Relaxed structures from a DFT study of interstitial H in amorphous In-Ti oxide (In:Ti = 5:1)

They can include metastable forms and reference structures, such as a clean host or a free molecule. Learned potentials proposed many of the starting structures, and made any amorphous part.

A periodic cell (HIn50O95Ti10, charge -1), relaxed in HSE06:
156
Lattice="12.6424 0 0 0 12.6424 0 0 0 12.6424" pbc="T T T"
O 9.978 8.852 0.135
In 0.333 0.338 0.227
O 6.37 2.97 0.262
In 11.785 9.848 0.401
O 6.011 12.588 0.442
O 11.325 6.048 0.516
Ti 0.5 6.583 0.461
O 0.937 10.976 0.598
O 8.473 1.344 0.734
O 4.939 7.41 0.708
O 0.816 4.669 0.808
Ti 6.597 6.6 0.941
O 8.302 10.904 0.879
In 3.953 0.221 0.974
In 6.061 10.481 1.038
In 8.318 3.58 1.134
O 8.54 5.738 1.052
In 11.842 3.305 1.214
In 9.885 12.466 1.22
O 0.105 8.202 1.299
O 3.903 10.705 1.507
O 2.156 6.56 1.599
O 11.672 1.167 1.747
O 1.924 0.49 1.794
O 3.31 3.852 1.762
In 3.361 8.368 1.774
O 7.076 8.519 1.859
In 9.11 9.341 2.084
In 5.314 3.342 2.189
In 7.076 0.674 2.272
O 10.873 10.716 2.257
O 10.187 3.656 2.429
Ti 1.979 4.87 2.395
O 6.002 5.47 2.372
In 10.227 5.845 2.414
In 1.961 11.069 2.51
O 4.948 1.124 2.627
O 7.338 2.762 2.861
O 10.278 7.865 3.043
O 9.039 0.214 3.143
O 0.597 3.496 3.115
O 6.284 11.155 3.089
O 12.409 5.915 3.172
O 1.878 9.072 3.301
In 0.753 1.379 3.41
In 0.019 7.979 3.405
O 4.41 8.221 3.628
In 9.979 2.041 3.703
In 6.298 9.14 3.874
O 8.889 5.662 3.974
O 0.621 11.867 3.965
O 2.299 5.089 4.125
O 8.484 9.709 4.194
O 5.07 3.423 4.299
In 11.45 10.984 4.324
O 3.225 11.337 4.26
In 4.948 12.423 4.299
In 5.779 5.78 4.49
O 11.697 1.472 4.587
O 6.878 0.555 4.667
Ti 0.282 4.848 4.686
In 8.943 7.627 4.723
O 2.405 1.489 4.828
O 6.883 7.474 4.901
In 8.32 11.701 4.898
O 11.918 9.08 4.979
In 6.894 2.61 5.09
In 3.318 9.295 5.063
In 3.223 3.391 5.273
O 11.355 4.423 5.346
O 8.972 2.623 5.407
O 0.632 6.656 5.536
O 10.218 11.923 5.643
O 5.296 9.998 5.688
In 1.937 12.267 5.703
In 9.178 4.726 5.756
O 6.989 4.642 5.864
O 4.164 5.351 5.896
O 1.34 4.017 6.262
O 9.85 6.76 6.375
O 4.846 12.494 6.423
In 11.102 0.976 6.569
In 2.358 6.149 6.643
In 11.784 7.723 6.645
O 2.175 10.327 6.558
O 7.686 11.011 6.893
O 0.276 12.546 6.859
O 3.281 8.039 7.02
Ti 5.864 10.993 7.124
O 6.527 2.332 7.297
O 3.971 3.12 7.384
In 11.609 3.598 7.388
In 5.572 4.591 7.458
O 5.652 6.676 7.611
O 10.509 9.034 7.703
O 9.416 4.184 7.867
H 8.753 0.009 8.006
O 11.789 5.667 7.96
In 4.884 1.219 8.089
In 8.431 9.325 8.148
Ti 2.041 9.393 8.125
O 9.312 0.751 8.278
In 2.136 3.348 8.333
Ti 4.845 7.989 8.32
O 0.627 8.177 8.253
O 6.074 9.421 8.33
In 8.203 2.563 8.41
O 2.809 0.947 8.583
O 0.329 2.253 8.645
O 2.026 5.471 8.588
In 9.843 6.224 8.644
O 8.148 7.365 8.749
O 5.469 11.892 8.774
In 0.671 12.573 8.841
O 1.441 10.682 9.237
O 3.509 9.261 9.282
O 11.358 11.708 9.347
O 6.341 4.577 9.4
In 0.308 6.329 9.578
In 11.319 9.479 9.561
O 9.261 10.01 9.916
O 5.014 7.313 10.06
O 11.042 7.298 10.13
In 6.979 6.46 10.228
In 4.91 10.566 10.234
O 5.363 1.777 10.275
O 11.771 4.092 10.338
O 1.947 3.053 10.408
Ti 10.229 12.619 10.443
O 10.899 1.719 10.497
Ti 0.049 2.521 10.489
O 8.314 2.649 10.477
O 9.2 5.279 10.538
In 3.123 0.996 10.613
O 0.949 0.523 10.821
Ti 9.928 3.575 10.812
O 8.5 12.419 10.865
In 5.498 3.788 11.151
O 12.572 9.497 11.164
O 3.458 11.651 11.325
O 1.171 6.571 11.446
In 1.868 10.217 11.381
O 3.752 4.864 11.56
In 7.119 1.133 11.665
In 3.735 6.915 11.654
In 8.291 9.76 11.669
O 6.214 10.024 11.661
O 7.852 7.657 11.754
In 9.793 6.827 11.945
O 6.356 5.578 12.117
O 11.018 12.037 12.144
O 2.841 8.659 12.323
O 3.504 1.835 12.427
O 0.399 2.425 12.389
In 2.369 3.585 12.398
O 10.089 3.503 12.521

A periodic cell (HIn50O95Ti10, charge -1), relaxed in r2SCAN:
156
Lattice="12.6424 0 0 0 12.6424 0 0 0 12.6424" pbc="T T T"
O 9.989 8.803 0.118
O 6.363 2.953 0.209
In 0.362 0.289 0.289
O 5.969 12.557 0.338
O 11.33 6.081 0.515
Ti 0.505 6.564 0.49
In 11.802 9.791 0.474
O 0.961 10.926 0.637
O 8.466 1.284 0.662
O 4.907 7.394 0.686
O 8.309 10.905 0.785
O 0.748 4.626 0.857
Ti 6.569 6.582 0.909
In 6.069 10.445 0.93
In 3.916 0.165 0.977
O 8.537 5.741 1.024
In 11.782 3.24 1.239
In 8.321 3.55 1.156
In 9.898 12.463 1.249
O 0.144 8.168 1.397
O 3.942 10.633 1.523
O 2.141 6.497 1.667
O 11.639 1.104 1.839
O 3.247 3.788 1.775
In 3.371 8.314 1.822
O 7.029 8.542 1.815
O 1.918 0.45 1.856
In 9.081 9.322 2.023
In 5.266 3.316 2.142
In 7.056 0.628 2.179
O 10.834 10.705 2.23
O 5.963 5.459 2.341
Ti 1.914 4.796 2.431
In 10.237 5.857 2.392
O 10.152 3.629 2.505
O 4.955 1.066 2.598
In 1.947 11.02 2.561
O 7.251 2.705 2.802
O 10.31 7.904 3.011
O 6.343 11.206 3.014
O 8.995 0.241 3.182
O 0.506 3.372 3.217
O 12.328 5.792 3.233
O 1.932 8.991 3.372
In 0.096 7.836 3.491
In 0.682 1.248 3.575
O 4.449 8.046 3.71
In 10.023 2.029 3.84
In 6.296 9.172 3.826
O 8.842 5.783 3.892
O 0.589 11.782 3.985
O 8.469 9.742 4.11
O 4.966 3.359 4.24
O 2.225 5.036 4.161
In 11.456 10.832 4.267
O 3.219 11.281 4.253
In 4.945 12.377 4.271
In 5.634 5.961 4.432
Ti 0.207 4.675 4.748
In 8.961 7.729 4.699
O 2.408 1.464 4.838
O 6.79 0.499 4.902
O 11.627 1.334 4.865
O 6.895 7.55 4.92
In 8.267 11.694 4.869
In 6.78 2.627 5.033
O 11.964 8.987 5.012
In 3.323 9.248 5.096
O 8.81 2.762 5.285
In 3.194 3.372 5.272
O 11.277 4.247 5.518
O 0.587 6.572 5.526
In 9.017 4.825 5.64
O 5.309 10.112 5.569
O 6.821 4.716 5.711
O 10.156 11.546 5.679
O 4.105 5.389 5.912
In 2.289 12.316 5.928
O 1.306 3.952 6.265
O 9.822 6.898 6.374
O 4.514 12.506 6.427
O 2.258 10.294 6.636
In 11.117 0.382 6.743
In 2.267 6.08 6.689
In 11.798 7.645 6.673
O 0.471 12.541 6.847
O 7.654 10.944 6.934
O 3.207 7.978 7.074
Ti 5.808 11.012 7.125
O 6.516 2.404 7.293
O 3.921 3.134 7.385
In 5.556 4.642 7.407
O 10.016 1.867 7.557
In 11.274 3.606 7.563
O 5.713 6.764 7.638
O 9.016 4.561 7.679
O 10.719 9.147 7.735
O 11.673 5.665 7.997
In 4.863 1.293 8.067
Ti 1.926 9.349 8.177
In 8.748 9.616 8.155
In 8.271 2.707 8.302
In 2.021 3.264 8.297
Ti 4.7 7.946 8.341
O 0.617 8.021 8.29
O 5.689 9.536 8.288
O 2.716 0.924 8.543
O 0.095 2.359 8.583
O 1.959 5.379 8.629
In 9.715 6.353 8.606
O 5.513 12.014 8.742
O 8.174 7.747 8.883
O 11.178 12.19 8.907
In 0.683 12.625 8.861
H 10.35 3.491 9.194
O 0.981 10.563 9.182
O 6.273 4.676 9.37
O 3.266 9.308 9.455
In 11.578 9.335 9.594
In 0.221 6.111 9.684
O 9.598 10.276 10.018
O 4.892 7.325 10.089
O 5.256 1.811 10.236
In 6.912 6.558 10.181
O 11.016 7.271 10.157
In 4.901 10.595 10.15
O 8.174 2.716 10.426
O 1.906 2.929 10.388
O 8.498 0.006 10.542
O 9.108 5.322 10.496
Ti 10.264 12.539 10.473
In 3.104 1.01 10.611
Ti 12.587 2.556 10.562
O 11.973 4.216 10.639
O 10.876 1.697 10.685
Ti 9.759 3.59 10.811
O 0.95 0.411 10.86
In 5.476 3.816 11.111
O 0.008 9.337 11.292
O 3.449 11.63 11.281
In 1.902 10.172 11.389
O 1.243 6.524 11.473
O 6.29 10.056 11.515
In 7.064 1.147 11.595
O 3.701 4.817 11.586
In 8.371 9.715 11.589
In 3.596 6.872 11.674
O 7.814 7.67 11.755
In 9.754 6.779 11.956
O 6.336 5.581 12.068
O 11.037 11.923 12.149
In 2.309 3.533 12.405
O 2.782 8.622 12.425
O 3.489 1.804 12.458
O 0.406 2.349 12.459
O 10.088 3.529 12.566

A periodic cell (HIn50O95Ti10, charge -1), relaxed in HSE06:
156
Lattice="12.6424 0 0 0 12.6424 0 0 0 12.6424" pbc="T T T"
O 9.988 8.805 0.112
O 6.364 2.975 0.213
In 0.352 0.294 0.289
O 5.961 12.59 0.342
O 11.31 6.065 0.526
Ti 0.485 6.532 0.505
In 11.8 9.778 0.475
O 0.946 10.935 0.64
O 8.454 1.279 0.663
O 4.884 7.364 0.731
O 8.298 10.895 0.77
O 0.746 4.607 0.869
Ti 6.552 6.572 0.939
In 6.052 10.48 0.908
In 3.919 0.208 1.032
O 8.508 5.732 1.037
In 11.769 3.225 1.222
In 8.321 3.544 1.157
In 9.887 12.457 1.236
O 0.12 8.143 1.389
O 3.924 10.698 1.497
O 2.1 6.481 1.699
O 11.619 1.106 1.813
O 3.257 3.785 1.777
In 3.341 8.29 1.839
O 7.011 8.542 1.792
O 1.9 0.468 1.862
In 9.058 9.315 2.007
In 7.055 0.634 2.174
In 5.276 3.324 2.169
O 10.808 10.691 2.212
Ti 1.913 4.763 2.437
O 5.954 5.458 2.369
In 10.217 5.849 2.396
O 10.156 3.619 2.494
O 4.971 1.069 2.639
In 1.945 11.043 2.556
O 7.248 2.701 2.799
O 10.246 7.889 2.995
O 6.34 11.204 2.981
O 8.985 0.237 3.168
O 0.518 3.379 3.229
O 12.302 5.793 3.266
O 1.917 9.016 3.356
In 0.121 7.818 3.479
In 0.691 1.249 3.592
O 4.423 8.135 3.699
In 10.023 2.014 3.818
In 6.29 9.168 3.801
O 8.851 5.752 3.915
O 0.551 11.783 3.936
O 8.445 9.729 4.106
O 2.229 5.024 4.15
In 11.457 10.8 4.233
O 4.989 3.357 4.267
O 3.201 11.329 4.26
In 4.979 12.331 4.282
In 5.668 5.905 4.465
In 8.941 7.705 4.689
O 11.626 1.343 4.841
Ti 0.22 4.686 4.756
O 6.81 0.47 4.925
O 2.392 1.486 4.87
O 6.876 7.532 4.875
In 8.285 11.675 4.862
O 11.952 8.957 4.975
In 6.791 2.6 5.054
In 3.323 9.304 5.083
O 8.816 2.756 5.255
In 3.208 3.376 5.288
O 11.318 4.243 5.539
O 0.598 6.562 5.537
O 5.331 10.169 5.533
In 9.043 4.801 5.649
O 10.18 11.557 5.639
O 6.837 4.689 5.754
O 4.113 5.381 5.913
In 2.342 12.355 5.98
O 1.344 3.976 6.274
O 9.825 6.902 6.362
O 4.536 12.52 6.44
O 2.282 10.311 6.636
In 11.146 0.381 6.708
In 2.277 6.08 6.695
In 11.794 7.641 6.661
O 7.661 10.902 6.945
O 0.5 12.578 6.853
O 3.193 7.98 7.072
Ti 5.827 11.011 7.123
O 6.549 2.383 7.321
O 3.943 3.136 7.411
In 5.564 4.638 7.431
O 10.06 1.872 7.518
In 11.304 3.611 7.576
O 9.037 4.547 7.677
O 5.658 6.76 7.654
O 10.723 9.138 7.735
O 11.667 5.667 8.011
In 4.888 1.294 8.097
Ti 1.915 9.353 8.164
O 5.638 9.534 8.246
In 8.759 9.583 8.16
In 8.322 2.68 8.289
In 2.043 3.284 8.313
Ti 4.664 7.946 8.344
O 0.614 8.028 8.268
O 2.739 0.92 8.555
O 0.123 2.388 8.59
O 1.952 5.391 8.634
In 9.717 6.337 8.611
O 5.546 12.005 8.732
O 8.165 7.711 8.848
O 11.178 12.211 8.913
In 0.679 12.616 8.866
O 0.962 10.557 9.135
H 10.347 3.466 9.191
O 6.244 4.713 9.399
O 3.243 9.296 9.437
In 11.575 9.327 9.589
In 0.218 6.114 9.688
O 9.58 10.248 10.007
O 4.885 7.357 10.101
In 4.892 10.587 10.123
In 6.895 6.583 10.185
O 11.022 7.276 10.155
O 5.266 1.819 10.259
O 8.195 2.724 10.405
O 1.918 2.931 10.395
O 9.145 5.315 10.505
Ti 10.28 12.571 10.475
O 8.528 0.032 10.553
In 3.093 0.995 10.616
Ti 12.604 2.558 10.558
O 11.982 4.203 10.634
O 10.893 1.713 10.678
O 0.936 0.432 10.85
Ti 9.771 3.588 10.808
In 5.478 3.832 11.127
O 3.421 11.601 11.207
O 0.002 9.399 11.28
In 1.91 10.155 11.42
O 1.197 6.529 11.501
O 6.282 10.08 11.5
In 7.073 1.16 11.594
O 3.695 4.817 11.601
In 8.367 9.719 11.587
In 3.627 6.867 11.697
O 7.838 7.678 11.719
In 9.758 6.784 11.953
O 6.316 5.619 12.087
O 11.026 11.947 12.142
In 2.313 3.52 12.409
O 2.79 8.604 12.441
O 3.46 1.778 12.458
O 0.406 2.35 12.452
O 10.072 3.513 12.561

A periodic cell (HIn50O95Ti10, charge -1), relaxed in r2SCAN:
156
Lattice="12.6424 0 0 0 12.6424 0 0 0 12.6424" pbc="T T T"
O 9.914 3.279 0.125
O 5.819 12.391 0.133
In 0.158 0.265 0.3
O 6.202 2.861 0.272
Ti 0.462 6.69 0.305
In 11.673 9.805 0.328
O 8.329 10.633 0.429
O 4.792 7.32 0.499
In 3.85 0.343 0.58
O 0.893 4.79 0.568
O 0.836 10.881 0.568
In 5.887 10.267 0.74
O 8.234 1.134 0.792
O 11.272 5.673 0.91
Ti 6.464 6.578 1.011
O 3.652 10.075 0.955
In 11.764 3.366 1.187
In 9.732 12.361 1.226
In 8.176 3.445 1.319
O 12.465 8.069 1.297
O 8.378 5.558 1.456
O 1.937 0.457 1.642
O 3.164 3.815 1.681
O 11.403 1.079 1.818
In 3.33 8.058 1.804
O 6.777 8.44 1.84
In 8.768 9.357 1.952
O 1.859 6.523 2.131
O 10.667 10.579 2.113
In 5.119 3.306 2.205
In 6.829 0.466 2.269
O 4.75 1.092 2.315
O 5.737 5.463 2.438
In 2.038 11.06 2.374
Ti 1.756 4.66 2.464
O 6.266 11.072 2.621
O 10.073 3.627 2.701
O 9.814 7.815 2.715
O 0.528 3.139 2.789
In 10.276 5.781 2.814
O 7.058 2.67 2.879
O 1.943 9.122 3.044
O 9.039 0.167 3.243
In 0.812 1.166 3.6
O 12.344 5.752 3.591
In 0.539 7.704 3.591
O 0.458 11.731 3.645
In 10.243 1.85 3.736
O 4.476 8.068 3.699
In 6.251 9.329 3.832
O 8.445 9.983 4.038
O 3.382 11.282 3.982
In 11.364 10.83 4.167
In 4.373 0.42 4.317
O 2.041 4.791 4.253
O 4.745 2.765 4.365
In 5.605 6.233 4.424
O 6.57 0.421 4.518
O 7.09 7.621 4.695
O 9.77 6.151 4.846
In 9.137 8.102 4.758
O 11.707 8.831 4.816
O 11.782 1.251 4.94
In 3.248 9.38 4.928
O 2.439 1.255 5.03
In 6.739 2.484 5.017
In 8.255 11.862 4.967
O 8.84 2.434 5.242
Ti 0.128 4.808 5.205
In 3.157 3.438 5.441
O 6.825 4.633 5.436
O 1.855 7.853 5.357
O 11.205 3.946 5.611
In 8.972 4.49 5.56
O 5.43 10.103 5.647
O 10.235 11.618 5.841
O 4.174 5.548 5.908
O 0.092 6.193 6.349
O 1.264 3.677 6.358
O 4.63 0.04 6.45
H 9.342 2.195 6.654
In 2.443 12.407 6.725
In 12.066 8.188 6.838
O 9.492 8.558 6.781
O 2.899 10.311 6.798
In 11.446 0.711 6.94
In 2.373 6.525 6.857
O 7.648 11.358 6.963
Ti 5.798 11.114 7.107
O 6.574 2.48 7.202
O 0.461 12.143 7.162
In 5.652 4.763 7.299
O 4.009 3.359 7.492
O 6.639 6.723 7.453
O 9.75 2.144 7.585
In 11.217 3.899 7.745
O 9.024 4.805 7.68
O 3.872 7.872 7.693
In 9.615 10.54 7.719
In 8.934 6.923 7.963
O 1.204 8.271 8.136
O 11.592 9.769 8.134
In 4.954 1.454 8.163
O 2.795 1.179 8.339
In 1.995 3.329 8.285
O 12.412 2.12 8.415
Ti 5.573 7.867 8.369
Ti 2.611 9.321 8.382
O 5.779 9.696 8.407
In 7.927 3.087 8.619
O 1.888 5.454 8.61
O 11.053 7.114 8.622
O 10.711 12.256 8.697
O 5.257 12.084 8.782
In 0.103 11.301 9.094
O 2.162 10.961 9.157
O 6.453 4.543 9.315
In 12.536 5.684 9.4
O 8.037 7.864 9.55
O 9.61 10.281 9.92
O 5.329 7.024 9.957
In 11.254 8.641 10.042
O 5.644 1.939 10.126
O 1.577 2.835 10.222
O 3.413 9.006 10.246
In 4.85 10.713 10.237
In 2.552 0.674 10.315
Ti 12.368 2.106 10.298
O 11.647 3.857 10.512
In 7.249 6.189 10.544
Ti 9.987 12.329 10.472
O 0.489 0.249 10.616
O 8.26 2.72 10.584
O 8.286 12.545 10.582
O 10.615 1.519 10.653
O 9.243 5.29 10.861
O 0.068 9.877 10.868
Ti 9.86 3.497 11.044
In 5.311 3.743 11.158
O 12.5 6.797 11.188
In 8.237 9.347 11.237
O 3.547 4.856 11.3
In 3.766 6.961 11.32
O 6.188 9.754 11.405
O 3.331 11.723 11.452
In 6.97 1.143 11.646
In 2.11 9.891 11.748
O 3.419 1.859 11.89
O 10.268 8.524 11.958
In 2.171 3.497 12.18
O 6.28 5.392 12.212
O 10.897 11.845 12.15
O 7.794 7.474 12.29
O 0.254 2.27 12.357
O 2.114 7.762 12.411
In 9.666 6.519 12.561

A periodic cell (HIn50O95Ti10, charge -1), relaxed in HSE06:
156
Lattice="12.6424 0 0 0 12.6424 0 0 0 12.6424" pbc="T T T"
O 9.886 3.255 0.14
O 5.785 12.395 0.129
In 0.142 0.26 0.302
O 6.208 2.867 0.285
Ti 0.459 6.675 0.29
In 11.665 9.797 0.328
O 8.348 10.599 0.433
O 4.791 7.288 0.519
In 3.834 0.362 0.577
O 0.904 4.772 0.578
O 0.821 10.874 0.551
In 5.87 10.273 0.728
O 8.207 1.098 0.807
O 11.27 5.669 0.908
O 3.645 10.038 0.934
Ti 6.471 6.58 1.016
In 11.749 3.329 1.181
O 12.478 8.059 1.238
In 9.718 12.34 1.222
In 8.172 3.453 1.343
O 8.377 5.555 1.45
O 1.933 0.429 1.624
O 3.181 3.823 1.704
O 11.371 1.058 1.794
In 3.323 8.044 1.803
O 6.773 8.428 1.833
In 8.759 9.345 1.968
O 10.663 10.565 2.119
In 5.122 3.3 2.224
O 1.867 6.5 2.151
In 6.81 0.465 2.279
O 4.742 1.092 2.324
Ti 1.759 4.629 2.447
O 5.755 5.465 2.445
In 2.017 11.056 2.363
O 6.293 11.06 2.594
O 0.548 3.095 2.734
O 10.092 3.621 2.703
O 9.796 7.813 2.746
In 10.297 5.784 2.811
O 7.053 2.672 2.886
O 1.931 9.121 3.025
O 9.034 0.157 3.244
In 0.814 1.168 3.631
O 12.34 5.763 3.632
In 0.598 7.674 3.638
O 0.444 11.749 3.627
In 10.23 1.832 3.719
O 4.476 8.088 3.68
In 6.234 9.332 3.814
O 3.406 11.279 3.923
O 8.419 9.957 4.043
O 2.001 4.718 4.248
In 11.384 10.8 4.158
In 4.362 0.417 4.334
O 4.746 2.759 4.388
In 5.587 6.229 4.417
O 6.57 0.418 4.517
O 7.038 7.625 4.707
O 9.722 6.129 4.811
In 9.068 8.065 4.763
O 11.797 8.845 4.831
O 11.768 1.283 4.942
In 3.259 9.408 4.901
In 8.251 11.839 4.948
O 2.436 1.249 5.05
In 6.742 2.479 5.03
O 8.845 2.454 5.225
Ti 0.154 4.842 5.241
O 1.956 7.825 5.321
In 3.158 3.432 5.459
O 6.83 4.625 5.46
O 11.246 3.992 5.65
In 8.983 4.483 5.581
O 5.458 10.144 5.63
O 10.236 11.598 5.81
O 4.18 5.551 5.901
O 0.126 6.244 6.346
O 1.305 3.733 6.428
O 4.63 0.046 6.464
H 9.351 2.218 6.641
In 12.048 8.209 6.849
O 9.499 8.538 6.766
O 2.926 10.329 6.765
In 2.455 12.421 6.802
In 11.435 0.707 6.933
In 2.4 6.558 6.868
O 7.656 11.352 6.948
Ti 5.811 11.117 7.098
O 6.597 2.458 7.219
O 0.459 12.17 7.158
In 5.662 4.785 7.293
O 4.047 3.378 7.502
O 6.608 6.743 7.485
O 9.752 2.182 7.566
O 9.032 4.838 7.681
O 3.871 7.903 7.707
In 9.608 10.55 7.704
In 11.258 3.892 7.766
In 8.958 6.934 7.988
O 1.214 8.353 8.082
O 11.572 9.793 8.123
In 4.984 1.455 8.192
In 2.08 3.42 8.335
O 2.832 1.223 8.373
O 12.35 2.087 8.424
Ti 5.554 7.881 8.388
Ti 2.616 9.368 8.357
O 5.789 9.696 8.382
In 7.944 3.124 8.602
O 1.921 5.531 8.632
O 11.067 7.154 8.64
O 10.68 12.253 8.688
O 5.286 12.079 8.778
O 2.17 11.042 9.068
In 0.1 11.308 9.074
O 6.455 4.551 9.31
In 12.537 5.69 9.388
O 8.057 7.84 9.572
O 9.589 10.272 9.911
O 5.316 7.052 9.981
In 11.234 8.688 10.034
O 5.627 1.938 10.168
O 1.516 2.875 10.201
O 3.392 9.066 10.209
In 4.849 10.723 10.232
In 2.525 0.642 10.309
Ti 12.339 2.092 10.277
O 8.263 2.7 10.546
O 11.584 3.817 10.506
In 7.24 6.188 10.549
Ti 9.98 12.324 10.475
O 0.472 0.254 10.592
O 8.298 12.537 10.622
O 10.604 1.489 10.675
O 0.092 9.874 10.832
O 9.216 5.258 10.887
Ti 9.834 3.47 11.064
In 5.336 3.746 11.173
O 12.528 6.743 11.195
O 3.556 4.82 11.298
In 3.778 6.917 11.345
In 8.238 9.338 11.251
O 6.198 9.788 11.4
O 3.321 11.711 11.442
In 6.965 1.134 11.66
In 2.121 9.87 11.766
O 3.343 1.835 11.879
O 10.281 8.507 11.943
O 10.888 11.822 12.148
In 2.139 3.487 12.151
O 6.276 5.403 12.21
O 0.23 2.252 12.344
O 7.801 7.466 12.298
O 2.135 7.731 12.392
In 9.664 6.5 12.55

A periodic cell (In50O95Ti10), relaxed in r2SCAN:
155
Lattice="12.6424 0 0 0 12.6424 0 0 0 12.6424" pbc="T T T"
O 10.071 3.412 0.003
O 5.869 12.391 0.105
O 6.171 2.816 0.164
In 0.209 0.298 0.286
In 11.716 9.827 0.298
Ti 0.496 6.67 0.381
O 8.411 10.665 0.431
In 3.886 0.424 0.476
O 0.933 4.744 0.538
O 4.83 7.3 0.519
O 0.88 10.9 0.519
O 8.318 1.175 0.75
In 5.872 10.251 0.764
O 11.351 5.742 0.977
Ti 6.517 6.574 0.999
O 3.675 10.018 1.016
In 8.304 3.416 1.246
In 11.832 3.357 1.159
In 9.782 12.351 1.191
O 12.524 8.125 1.321
O 8.431 5.526 1.448
O 1.989 0.466 1.576
O 3.212 3.779 1.586
O 11.456 1.087 1.784
In 3.349 8.017 1.83
O 6.794 8.458 1.851
In 8.791 9.374 1.974
In 5.178 3.325 2.13
O 1.825 6.501 2.097
O 10.71 10.58 2.087
In 6.865 0.467 2.221
O 4.775 1.101 2.241
In 2.086 11.053 2.34
Ti 1.819 4.608 2.43
O 5.774 5.467 2.427
O 10.165 3.602 2.619
O 6.264 11.082 2.624
O 9.823 7.801 2.719
O 7.098 2.671 2.77
O 0.598 3.127 2.752
In 10.275 5.752 2.853
O 1.961 9.11 3.081
O 9.049 0.131 3.198
In 0.464 7.742 3.512
In 0.813 1.161 3.574
O 0.473 11.731 3.584
In 10.227 1.835 3.692
O 12.32 5.786 3.717
O 4.455 8.049 3.746
In 6.254 9.325 3.833
O 3.332 11.323 4.029
O 8.46 9.982 4.05
In 4.396 0.446 4.25
O 2.095 4.82 4.205
In 11.368 10.864 4.151
O 4.784 2.773 4.296
In 5.658 6.218 4.42
O 6.577 0.437 4.461
O 7.096 7.637 4.699
In 9.152 8.085 4.781
O 11.683 8.857 4.793
O 11.771 1.238 4.894
In 6.789 2.502 4.937
O 9.724 6.107 4.854
In 3.215 9.387 4.933
O 2.46 1.292 4.971
In 8.238 11.875 4.958
O 8.855 2.469 5.119
Ti 0.14 4.822 5.299
In 3.222 3.467 5.393
O 6.847 4.639 5.429
O 1.7 7.933 5.471
In 8.99 4.439 5.647
O 5.402 10.098 5.64
O 11.246 3.957 5.794
O 10.208 11.609 5.841
O 4.212 5.536 5.902
O 1.349 3.715 6.322
O 4.615 0.037 6.407
O 0.135 6.144 6.51
In 2.403 12.416 6.586
In 12.344 8.23 6.745
In 2.465 6.491 6.799
O 9.421 8.545 6.808
O 2.883 10.316 6.812
In 11.329 0.688 6.88
O 7.59 11.382 6.954
O 0.425 12.123 7.049
O 6.527 2.476 7.112
Ti 5.748 11.107 7.087
In 5.74 4.715 7.303
O 4.025 3.373 7.486
O 6.676 6.696 7.459
O 9.14 4.811 7.733
O 3.904 7.87 7.66
In 9.591 10.488 7.706
O 9.645 1.994 7.796
In 10.951 3.587 7.819
In 9.088 6.889 8.008
In 4.917 1.443 8.071
O 11.603 9.693 8.058
In 2.021 3.29 8.246
O 2.746 1.204 8.28
O 12.482 2.122 8.264
Ti 5.623 7.844 8.339
O 1.269 8.279 8.278
Ti 2.691 9.304 8.405
O 5.82 9.69 8.4
O 1.934 5.45 8.555
In 7.843 2.699 8.677
O 11.211 7.019 8.666
O 10.794 12.212 8.683
O 5.035 12.057 8.793
In 0.114 11.241 8.966
O 2.172 10.981 9.182
O 6.559 4.511 9.293
In 0.137 5.805 9.484
O 8.138 7.867 9.552
O 11.467 4.092 9.811
O 5.908 1.927 9.934
O 5.386 7.024 9.942
O 9.645 10.303 9.9
In 11.277 8.638 10.004
In 2.689 0.294 10.119
Ti 12.502 2.048 10.177
O 1.316 3.285 10.173
O 3.471 8.989 10.229
In 4.966 10.626 10.249
O 0.568 0.32 10.419
Ti 10.081 12.426 10.419
O 8.375 0.023 10.474
In 7.316 6.204 10.529
O 10.724 1.649 10.57
O 8.303 2.841 10.685
O 0.094 9.881 10.825
Ti 9.892 3.633 10.918
O 9.306 5.415 10.878
In 5.436 3.747 11.04
O 3.642 4.812 11.238
O 12.563 6.796 11.268
In 3.846 6.919 11.338
In 8.319 9.35 11.257
O 6.269 9.715 11.454
O 3.429 11.59 11.508
In 7.035 1.134 11.642
O 3.347 1.756 11.599
In 2.136 9.821 11.746
O 10.332 8.539 11.941
In 2.231 3.473 12.091
O 10.971 11.925 12.091
O 0.265 2.279 12.241
O 6.339 5.399 12.194
O 7.849 7.493 12.325
O 2.184 7.734 12.411
In 9.725 6.559 12.618
